Calculated properties

ωB97M-V/SMD//B3LYP-D4 gives the hydrolytic cleavage of Si–H by liquid water in the Si(GeH3)(SiH3)(OH)–H cluster representing SiGe (direct pathway with no adduct intermediate, in pure water, 3 extra water molecules treated explicitly) (remark: this method missed its lab check) an electronic part (gas phase) of the Gibbs activation barrier at 25 °C of 99.8 kJ mol⁻¹, a continuum solvation contribution to the Gibbs energy of activation at 25 °C of -28.5 kJ mol⁻¹, a zero-point vibrational energy (ZPVE) contribution to the Gibbs energy of activation at 25 °C of -6.8 kJ mol⁻¹, a thermal enthalpy contribution to ΔG‡ at 25 °C of -1.0 kJ mol⁻¹ and an entropy term (-TΔS) of the free energy barrier at 25 °C of 44.8 kJ mol⁻¹.

ωB97M-V/SMD//B3LYP-D4 predicts that the aqueous cleavage of the Ge-H bond of GeH(GeH3)2-H (a cluster model of germanium) by water (helped by NH3) (1 M etchant, +3 explicit H2O, direct reaction, no adduct formed) (remark: this method missed its lab check; ωB97M-V's barriers for Ge and SiGe are far above those from measured etch rates) has an electronic part (gas phase) of the Gibbs activation barrier at 25 °C of 100.9 kJ mol⁻¹, a continuum solvation contribution to the Gibbs energy of activation at 25 °C of 6.5 kJ mol⁻¹, a zero-point vibrational energy (ZPVE) contribution to the Gibbs energy of activation at 25 °C of -9.1 kJ mol⁻¹, a thermal enthalpy contribution to ΔG‡ at 25 °C of 2.3 kJ mol⁻¹ and an entropy term (-TΔS) of the free energy barrier at 25 °C of 48.4 kJ mol⁻¹.

ωB97M-V/SMD//B3LYP-D4 gives the Si–H bond-breaking reaction of silicon with HCl in aqueous media (cluster model: SiH(SiH3)2–H) (3 additional explicit water molecules, 1 M preassociated etchant, direct pathway without adduct formation) (remark: this method missed its lab check) an electronic part (gas phase) of the Gibbs activation barrier at 25 °C of 18.6 kJ mol⁻¹, a continuum solvation contribution to the Gibbs energy of activation at 25 °C of 45.1 kJ mol⁻¹, a zero-point vibrational energy (ZPVE) contribution to the Gibbs energy of activation at 25 °C of -3.3 kJ mol⁻¹, a thermal enthalpy contribution to ΔG‡ at 25 °C of 4.3 kJ mol⁻¹ and an entropy term (-TΔS) of the free energy barrier at 25 °C of 41.4 kJ mol⁻¹.

ωB97M-V/SMD//B3LYP-D4 gives H3PO4 attack on a TiF3-OTi(OH)3 cluster representing TiO2 with Ti–O bond rupture in aqueous medium (3 additional explicit water molecules, 1 M etchant, pathway in which the metal first binds the incoming group) (remark: this method missed its lab check; the metal has fewer neighbors than in many solids, so may react far more easily than its film; the metal may hold too few waters; ωB97M-V's barriers on metals are below measured ones; forms with a further bridge, which can be much lower, were left out) an electronic part (gas phase) of the Gibbs activation barrier at 25 °C of 74.6 kJ mol⁻¹, a continuum solvation contribution to the Gibbs energy of activation at 25 °C of -32.3 kJ mol⁻¹, a zero-point vibrational energy (ZPVE) contribution to the Gibbs energy of activation at 25 °C of -4.1 kJ mol⁻¹, a thermal enthalpy contribution to ΔG‡ at 25 °C of 1.2 kJ mol⁻¹ and an entropy term (-TΔS) of the free energy barrier at 25 °C of -2.2 kJ mol⁻¹.

ωB97M-V/SMD//B3LYP-D4 predicts that F⁻-mediated Si–Si scission of SiH2(OH)-Si(SiH3)2GeH3 (a cluster representing SiGe) in aqueous medium (3 additional explicit H₂O, etchant at 1 mol L⁻¹, associative reaction path) (remark: this method missed its lab check) has an electronic part (gas phase) of the Gibbs activation barrier at 25 °C of -119.2 kJ mol⁻¹, a continuum solvation contribution to the Gibbs energy of activation at 25 °C of 81.0 kJ mol⁻¹, a zero-point vibrational energy (ZPVE) contribution to the Gibbs energy of activation at 25 °C of 12.6 kJ mol⁻¹, a thermal enthalpy contribution to ΔG‡ at 25 °C of -3.2 kJ mol⁻¹ and an entropy term (-TΔS) of the free energy barrier at 25 °C of 62.3 kJ mol⁻¹.

ωB97M-V/SMD//B3LYP-D4 gives the aqueous cleavage of the Si-N bond of SiH-NH at a corner of the cage Si4(NH)6, whose other corners bear H (a cluster model of silicon nitride) by water (pure water, 3 explicit water molecules added, via the associative pathway) (remark: this method missed its lab check; ωB97M-V's Si-N barriers are far below those from measured etch rates) an electronic part (gas phase) of the Gibbs activation barrier at 25 °C of 54.8 kJ mol⁻¹, a continuum solvation contribution to the Gibbs energy of activation at 25 °C of -24.6 kJ mol⁻¹, a zero-point vibrational energy (ZPVE) contribution to the Gibbs energy of activation at 25 °C of 5.1 kJ mol⁻¹, a thermal enthalpy contribution to ΔG‡ at 25 °C of 0.0 kJ mol⁻¹ and an entropy term (-TΔS) of the free energy barrier at 25 °C of 44.2 kJ mol⁻¹.

ωB97M-V/SMD//B3LYP-D4 gives aqueous Si-C scission with HF2⁻ as the etching species (Si(NH2)3-CH2SiH3 cluster for SiCN) (3 additional explicit H₂O, etchant at 1 mol L⁻¹, associative reaction path) (remark: this method missed its lab check; probably overstates the barrier, as another protonated group would leave first) an electronic part (gas phase) of the Gibbs activation barrier at 25 °C of -18.4 kJ mol⁻¹, a continuum solvation contribution to the Gibbs energy of activation at 25 °C of 147.4 kJ mol⁻¹, a zero-point vibrational energy (ZPVE) contribution to the Gibbs energy of activation at 25 °C of -9.7 kJ mol⁻¹, a thermal enthalpy contribution to ΔG‡ at 25 °C of 0.4 kJ mol⁻¹ and an entropy term (-TΔS) of the free energy barrier at 25 °C of -2.0 kJ mol⁻¹.

ωB97M-V/SMD//B3LYP-D4 predicts that the aqueous cleavage of the Ge-F bond of Ge(OH)3-F by H2O2 (keeping its O-O bond) (3 additional explicit H₂O, etchant at 1 mol L⁻¹, associative reaction path) (remark: this method missed its lab check) has an electronic part (gas phase) of the Gibbs activation barrier at 25 °C of -29.7 kJ mol⁻¹, a continuum solvation contribution to the Gibbs energy of activation at 25 °C of 24.8 kJ mol⁻¹, a zero-point vibrational energy (ZPVE) contribution to the Gibbs energy of activation at 25 °C of 1.4 kJ mol⁻¹, a thermal enthalpy contribution to ΔG‡ at 25 °C of -3.4 kJ mol⁻¹ and an entropy term (-TΔS) of the free energy barrier at 25 °C of 58.6 kJ mol⁻¹.

ωB97M-V/SMD//B3LYP-D4 gives the aqueous cleavage of the Ti-O bond of TiF3-OTi(OH)3 (a cluster model of TiO2) by HF with H3O⁺ (3 further explicit waters, etchant at 1 mol/L, its parts already together, a path on which the metal first binds the new group) (remark: this method missed its lab check; the metal has fewer neighbors than in many solids, so may react far more easily than its film; the metal may hold too few waters; ωB97M-V's barriers on metals are below measured ones; forms with a further bridge, which can be much lower, were left out) an electronic part (gas phase) of the Gibbs activation barrier at 25 °C of 65.9 kJ mol⁻¹, a continuum solvation contribution to the Gibbs energy of activation at 25 °C of -12.3 kJ mol⁻¹, a zero-point vibrational energy (ZPVE) contribution to the Gibbs energy of activation at 25 °C of -7.6 kJ mol⁻¹, a thermal enthalpy contribution to ΔG‡ at 25 °C of 1.5 kJ mol⁻¹ and an entropy term (-TΔS) of the free energy barrier at 25 °C of -5.6 kJ mol⁻¹.

ωB97M-V/SMD//B3LYP-D4 predicts that the aqueous cleavage of the Si-O bond of Si(CH3)3-OSi(CH3)2(OSi(CH3)3) by acid hydrolysis with H3O⁺ (1 M etchant, +3 explicit H2O, direct reaction, no adduct formed) (remark: this method missed its lab check; probably too high, as the hydronium must stay beside the bond) has an electronic part (gas phase) of the Gibbs activation barrier at 25 °C of -25.3 kJ mol⁻¹, a continuum solvation contribution to the Gibbs energy of activation at 25 °C of 53.1 kJ mol⁻¹, a zero-point vibrational energy (ZPVE) contribution to the Gibbs energy of activation at 25 °C of 6.8 kJ mol⁻¹, a thermal enthalpy contribution to ΔG‡ at 25 °C of 3.2 kJ mol⁻¹ and an entropy term (-TΔS) of the free energy barrier at 25 °C of 46.3 kJ mol⁻¹.

ωB97M-V/SMD//B3LYP-D4 predicts that peracetic acid oxidation of the Si–H bond of the Si model cluster Si(SiH3)3–H in aqueous solution (concerted oxidation with 3 additional explicit waters, etchant concentration 1 mol L⁻¹) (remark: this method missed its lab check; B3LYP-D4 and ωB97M-V disagree, so the saddle may be misplaced; probably too high, as this functional overestimates saddles with a long O-O bond) has an electronic part (gas phase) of the Gibbs activation barrier at 25 °C of 97.5 kJ mol⁻¹, a continuum solvation contribution to the Gibbs energy of activation at 25 °C of 1.7 kJ mol⁻¹, a zero-point vibrational energy (ZPVE) contribution to the Gibbs energy of activation at 25 °C of -5.5 kJ mol⁻¹, a thermal enthalpy contribution to ΔG‡ at 25 °C of 2.9 kJ mol⁻¹ and an entropy term (-TΔS) of the free energy barrier at 25 °C of 47.7 kJ mol⁻¹.

ωB97M-V/SMD//B3LYP-D4 gives the aqueous cleavage of the Si-H bond of Si(OSiH3)3-H (a cluster model of silicon's native oxide) by water (helped by ethylenediamine) (3 additional explicit H₂O, etchant at 1 mol L⁻¹, associative reaction path) (remark: this method missed its lab check) an electronic part (gas phase) of the Gibbs activation barrier at 25 °C of -21.3 kJ mol⁻¹, a continuum solvation contribution to the Gibbs energy of activation at 25 °C of 25.4 kJ mol⁻¹, a zero-point vibrational energy (ZPVE) contribution to the Gibbs energy of activation at 25 °C of 0.1 kJ mol⁻¹, a thermal enthalpy contribution to ΔG‡ at 25 °C of -3.7 kJ mol⁻¹ and an entropy term (-TΔS) of the free energy barrier at 25 °C of 67.5 kJ mol⁻¹.

ωB97M-V/SMD//B3LYP-D4 gives the aqueous oxidation of the Si-Si bond of Si(OSiH3)2(SiH3)-SiH3 (a cluster model of silicon under its native oxide) by H2O2 (3 additional explicit water molecules, 1 M etchant, stepwise oxidation) (remark: this method missed its lab check) an electronic part (gas phase) of the Gibbs activation barrier at 25 °C of 42.9 kJ mol⁻¹, a continuum solvation contribution to the Gibbs energy of activation at 25 °C of -4.5 kJ mol⁻¹, a zero-point vibrational energy (ZPVE) contribution to the Gibbs energy of activation at 25 °C of 2.2 kJ mol⁻¹, a thermal enthalpy contribution to ΔG‡ at 25 °C of -5.0 kJ mol⁻¹ and an entropy term (-TΔS) of the free energy barrier at 25 °C of 66.7 kJ mol⁻¹.

ωB97M-V/SMD//B3LYP-D4 predicts that HF2⁻ attack on Si(GeH3)(OH)2–H (molecular model of SiGe) in water with rupture of the Si–H bond (3 additional explicit H₂O, etchant at 1 mol L⁻¹, associative reaction path) (remark: this method missed its lab check) has an electronic part (gas phase) of the Gibbs activation barrier at 25 °C of -82.8 kJ mol⁻¹, a continuum solvation contribution to the Gibbs energy of activation at 25 °C of 78.3 kJ mol⁻¹, a zero-point vibrational energy (ZPVE) contribution to the Gibbs energy of activation at 25 °C of 4.2 kJ mol⁻¹, a thermal enthalpy contribution to ΔG‡ at 25 °C of -1.2 kJ mol⁻¹ and an entropy term (-TΔS) of the free energy barrier at 25 °C of 55.8 kJ mol⁻¹.

ωB97M-V/SMD//B3LYP-D4 predicts that the aqueous cleavage of the Si-F bond of Si(OSiH3)3-F (a cluster model of fluorinated SiO2) by OH⁻ (3 additional explicit H₂O, etchant at 1 mol L⁻¹, associative reaction path) (remark: this method missed its lab check; rough, as its top isn't a saddle) has an electronic part (gas phase) of the Gibbs activation barrier at 25 °C of -79.5 kJ mol⁻¹, a continuum solvation contribution to the Gibbs energy of activation at 25 °C of 52.8 kJ mol⁻¹, a zero-point vibrational energy (ZPVE) contribution to the Gibbs energy of activation at 25 °C of 7.6 kJ mol⁻¹, a thermal enthalpy contribution to ΔG‡ at 25 °C of -2.6 kJ mol⁻¹ and an entropy term (-TΔS) of the free energy barrier at 25 °C of 64.5 kJ mol⁻¹.

ωB97M-V/SMD//B3LYP-D4 gives the aqueous Si(NHSiH3)(OSiH3)(OH)-NHSiH3 + HF + H3O⁺ reaction (Si–N cleavage, silicon oxynitride cluster model) (3 extra explicit H2O, [preassociated etchant] = 1 M, associative mechanism) (remark: this method missed its lab check; ωB97M-V's Si-N barriers are far below those from measured etch rates) an electronic part (gas phase) of the Gibbs activation barrier at 25 °C of -101.8 kJ mol⁻¹, a continuum solvation contribution to the Gibbs energy of activation at 25 °C of 55.1 kJ mol⁻¹, a zero-point vibrational energy (ZPVE) contribution to the Gibbs energy of activation at 25 °C of 15.7 kJ mol⁻¹, a thermal enthalpy contribution to ΔG‡ at 25 °C of -0.8 kJ mol⁻¹ and an entropy term (-TΔS) of the free energy barrier at 25 °C of 58.4 kJ mol⁻¹.

ωB97M-V/SMD//B3LYP-D4 gives the aqueous-phase hydrolysis of the In-O linkage by water in the In(OH)2(H2O)-OIn(OH)2(H2O) cluster representing In2O3 (+3 explicit H2O, pure H2O, hydrolysis) (remark: this method missed its lab check; the metal has fewer neighbors than in many solids, so may react far more easily than its film; the metal may hold too few waters; ωB97M-V's barriers on metals are below measured ones; forms with a further bridge, which can be much lower, were left out) an electronic part (gas phase) of the Gibbs activation barrier at 25 °C of 3.5 kJ mol⁻¹, a continuum solvation contribution to the Gibbs energy of activation at 25 °C of 34.0 kJ mol⁻¹, a zero-point vibrational energy (ZPVE) contribution to the Gibbs energy of activation at 25 °C of 2.4 kJ mol⁻¹, a thermal enthalpy contribution to ΔG‡ at 25 °C of -3.5 kJ mol⁻¹ and an entropy term (-TΔS) of the free energy barrier at 25 °C of 5.3 kJ mol⁻¹.

ωB97M-V/SMD//B3LYP-D4 predicts that the hydrolytic cleavage of Ge–H by liquid water in the GeH(SiH3)2–H cluster representing SiGe (direct pathway with no adduct intermediate, in pure water, 3 extra water molecules treated explicitly) (remark: this method missed its lab check; ωB97M-V's barriers for Ge and SiGe are far above those from measured etch rates) has an electronic part (gas phase) of the Gibbs activation barrier at 25 °C of 191.1 kJ mol⁻¹, a continuum solvation contribution to the Gibbs energy of activation at 25 °C of -41.4 kJ mol⁻¹, a zero-point vibrational energy (ZPVE) contribution to the Gibbs energy of activation at 25 °C of -7.1 kJ mol⁻¹, a thermal enthalpy contribution to ΔG‡ at 25 °C of -2.5 kJ mol⁻¹ and an entropy term (-TΔS) of the free energy barrier at 25 °C of 48.0 kJ mol⁻¹.

ωB97M-V/SMD//B3LYP-D4 predicts that the wet-etch step in which aqueous OH⁻ cleaves SiH3-H at the Si-H bond (3 additional explicit H₂O, etchant at 1 mol L⁻¹, associative reaction path) (remark: this method missed its lab check) has an electronic part (gas phase) of the Gibbs activation barrier at 25 °C of -27.7 kJ mol⁻¹, a continuum solvation contribution to the Gibbs energy of activation at 25 °C of 41.4 kJ mol⁻¹, a zero-point vibrational energy (ZPVE) contribution to the Gibbs energy of activation at 25 °C of 8.2 kJ mol⁻¹, a thermal enthalpy contribution to ΔG‡ at 25 °C of -4.0 kJ mol⁻¹ and an entropy term (-TΔS) of the free energy barrier at 25 °C of 47.8 kJ mol⁻¹.

ωB97M-V/SMD//B3LYP-D4 gives F⁻-mediated Ge–Ge scission of Ge(SiH3)2(OH)-GeH3 (a cluster representing SiGe) in aqueous medium (1 M etchant, +3 explicit H2O, direct reaction, no adduct formed) (remark: this method missed its lab check; ωB97M-V's barriers for Ge and SiGe are far above those from measured etch rates) an electronic part (gas phase) of the Gibbs activation barrier at 25 °C of 0.8 kJ mol⁻¹, a continuum solvation contribution to the Gibbs energy of activation at 25 °C of 86.2 kJ mol⁻¹, a zero-point vibrational energy (ZPVE) contribution to the Gibbs energy of activation at 25 °C of -8.9 kJ mol⁻¹, a thermal enthalpy contribution to ΔG‡ at 25 °C of -0.2 kJ mol⁻¹ and an entropy term (-TΔS) of the free energy barrier at 25 °C of 53.4 kJ mol⁻¹.

ωB97M-V/SMD//B3LYP-D4 gives the aqueous cleavage of the Si-Si bond of Si(SiH3)(CH3)(OH)-SiH3 (a cluster model of silicon with carbon) by HF (3 additional explicit H₂O, etchant at 1 mol L⁻¹, associative reaction path) (remark: this method missed its lab check) an electronic part (gas phase) of the Gibbs activation barrier at 25 °C of 87.5 kJ mol⁻¹, a continuum solvation contribution to the Gibbs energy of activation at 25 °C of -57.3 kJ mol⁻¹, a zero-point vibrational energy (ZPVE) contribution to the Gibbs energy of activation at 25 °C of 4.9 kJ mol⁻¹, a thermal enthalpy contribution to ΔG‡ at 25 °C of 1.0 kJ mol⁻¹ and an entropy term (-TΔS) of the free energy barrier at 25 °C of 47.5 kJ mol⁻¹.

ωB97M-V/SMD//B3LYP-D4 gives the oxidation of the Si–Sn bond in the SiGeSn cluster model SiH2(OH)-SnH3 by HO2⁻ in water (3 additional explicit water molecules, 1 M etchant, stepwise oxidation) (remark: this method missed its lab check) an electronic part (gas phase) of the Gibbs activation barrier at 25 °C of 79.3 kJ mol⁻¹, a continuum solvation contribution to the Gibbs energy of activation at 25 °C of -36.0 kJ mol⁻¹, a zero-point vibrational energy (ZPVE) contribution to the Gibbs energy of activation at 25 °C of -3.8 kJ mol⁻¹, a thermal enthalpy contribution to ΔG‡ at 25 °C of -0.1 kJ mol⁻¹ and an entropy term (-TΔS) of the free energy barrier at 25 °C of 0.4 kJ mol⁻¹.

ωB97M-V/SMD//B3LYP-D4 predicts that the aqueous cleavage of the Si-O bond of Si(OSi(OH)3)2(OH)-OSi(OH)3 (a cluster model of SiO2) by OH⁻ (3 additional explicit H₂O, etchant at 1 mol L⁻¹, associative reaction path) (remark: this method missed its lab check) has an electronic part (gas phase) of the Gibbs activation barrier at 25 °C of 47.2 kJ mol⁻¹, a continuum solvation contribution to the Gibbs energy of activation at 25 °C of 7.4 kJ mol⁻¹, a zero-point vibrational energy (ZPVE) contribution to the Gibbs energy of activation at 25 °C of 4.8 kJ mol⁻¹, a thermal enthalpy contribution to ΔG‡ at 25 °C of -3.4 kJ mol⁻¹ and an entropy term (-TΔS) of the free energy barrier at 25 °C of 6.7 kJ mol⁻¹.

ωB97M-V/SMD//B3LYP-D4 gives the F⁻-assisted Si–O hydrolysis step in the aqueous etching of SiO2 (modeled by the SiF3-OSi(OH)3 cluster) (3 additional explicit H₂O, etchant at 1 mol L⁻¹, associative reaction path) (remark: this method missed its lab check) an electronic part (gas phase) of the Gibbs activation barrier at 25 °C of 61.3 kJ mol⁻¹, a continuum solvation contribution to the Gibbs energy of activation at 25 °C of 15.0 kJ mol⁻¹, a zero-point vibrational energy (ZPVE) contribution to the Gibbs energy of activation at 25 °C of -3.8 kJ mol⁻¹, a thermal enthalpy contribution to ΔG‡ at 25 °C of -2.6 kJ mol⁻¹ and an entropy term (-TΔS) of the free energy barrier at 25 °C of 5.2 kJ mol⁻¹.